Formula & Space group & System & Method & Result \\
\hline
rutile WO2 & P42/mnm & (001) surface, 4.1 Å film & PBE & density of states within about 0.2 eV of the Fermi level 0.292 states/eV per atom \\
(100) tetragonal RuCuAl$_{4}$ surface & No. 129 & 4.1 Å thick film & r2SCAN+SOC & density of states within about 0.2 eV of the Fermi level 0.541 states/eV per atom \\
B2 AgCd & - & - & LDA & density of states within about 0.2 eV of the Fermi level 0.251 states/eV per atom; mean Fermi velocity 15.61 10⁵ m/s \\
(110) L10 NiZn surface & - & 11.5 Å thick film & PBE & density of states within about 0.2 eV of the Fermi level 0.444 states/eV per atom \\